1. Hf5ZrN6 in P2/m, no. 10, +2% biaxial strain in the (001) plane, other dimensions held: r2SCAN mean distance to the closest neighbouring atom 2.271 Å, shortest Zr–neighbor distance in the first coordination shell 2.341 Å, longest Zr–neighbour distance in the first coordination sphere 2.347 Å